Formula; Space group; Theory; Volume [Å³ per atom]
rhombohedral PdPtTe3; No. 166; rev-vdW-DF2; 24.0
orthorhombic YSnGe; No. 63; r2SCAN; 23.9